First-principles data

With r²SCAN, we obtain for an O atom (bonded to 2 In and 2 Zn; 3.95 Å from the defect) at interstitial H (charge -1; as a hydroxyl; nearest metals Zn at 2.3 Å, Ga at 2.3 Å, In at 2.6 Å, Ga at 2.7 Å and Ga at 3.2 Å) in amorphous InGaZnO4 (remark: such values missed their lab check; a learned potential made the glass; it may ionize in a larger cell; metals trap two of the electrons, and in HSE06 such forms are almost never as stable as charge +1; includes a lasting rearrangement of the glass; the sign means little, as η is near 1) a ¹⁷O QCC (C_Q) of -1.98 MHz and a quadrupolar asymmetry parameter ηQ of 0.96.